BiLa2Mg2SbO in Cmcm, orthorhombic by LDA (remark: doubtful: it includes the strain energy of another functional's geometry) -> ΔEf -1.4 eV/atom
ZnCaSO in Pmm2, orthorhombic by WC -> ΔEf -1.6 eV/atom
MoRh5Ga4 in P4/mmm by PET-OMAD-S (machine-learned potential) -> ΔEf -0.6 eV/atom
Ir2RhAl8 in Immm by HSE06 (remark: doubtful: it includes the strain energy of another functional's geometry) -> ΔEf -0.8 eV/atom
Cu2SrBaO4 in P-1, triclinic by MS-PBEl (remark: doubtful: it includes the strain energy of another functional's geometry) -> ΔEf -1.6 eV/atom
CrMoTa4 in P4/mmm, tetragonal by PET-OMat-S (machine-learned potential) -> ΔEf -0.1 eV/atom
AlPt2Hf2Sb in I-42d, tetragonal by N12 -> ΔEf -0.9 eV/atom
PtSbSe in Pmn2_1, orthorhombic by SCAN+rVV10 (remark: doubtful: it includes the strain energy of another functional's geometry) -> ΔEf -0.5 eV/atom
NiPt5GeSi2 in Amm2, orthorhombic by PET-OMat-S (machine-learned potential) -> ΔEf -0.5 eV/atom
NaSr2O6At in Fm-3m by r2SCAN -> ΔEf -1.9 eV/atom
TcRb2CsO4 in I-42m, tetragonal by PBEsol -> ΔEf -1.6 eV/atom
Ir2HfMg in P4/mmm, tetragonal by r2SCAN -> ΔEf -0.9 eV/atom
TiNi4P2 in P42/mnm by HSE06 (remark: doubtful: it includes the strain energy of another functional's geometry) -> ΔEf -0.7 eV/atom
Bi2AuMg6 in P-62m, hexagonal by PET-OMat-S (machine-learned potential) -> ΔEf -0.3 eV/atom
PtSn2S6 in R-3, rhombohedral by rev-vdW-DF2 -> ΔEf -0.5 eV/atom
In2Zn4AsPN8 in Pm, monoclinic by PET-MAD-S 1.6 (machine-learned potential) -> ΔEf -0.3 eV/atom
RuPtNi2 in P4/mmm by mBEEF (remark: doubtful: it includes the strain energy of another functional's geometry) -> ΔEf 0.0 eV/atom
TaSc4P4N in Immm, orthorhombic by r2SCAN -> ΔEf -1.4 eV/atom
SnCuAg2S4 in I-4, tetragonal by HSE06 -> ΔEf -0.3 eV/atom
WMo3Ba6O18 in R3, rhombohedral by r2SCAN -> ΔEf -2.9 eV/atom
Mn2FeAs in F-43m by OFR2 (remark: doubtful: it includes the strain energy of another functional's geometry) -> ΔEf -0.1 eV/atom
Al3As2Sb in P6_3mc, hexagonal by r²SCAN+rVV10 (remark: doubtful: it includes the strain energy of another functional's geometry) -> ΔEf -0.4 eV/atom
AlGa3PSb3 in P3m1, trigonal by r²SCAN+SOC (remark: doubtful: it includes the strain energy of another functional's geometry) -> ΔEf -0.3 eV/atom
CuAu2Ta in P4mm, tetragonal by r2SCAN -> ΔEf 0.0 eV/atom